Computed values

We ran DFT-PBEsol on SrCaLa4In2N2 [I4/mmm] (remark: doubtful: the cell and its end members may not have kept one structure) and found that its formation energy referenced to the P4/mmm phases of SrLa2InN and CaLa2InN is 1.934 meV/atom.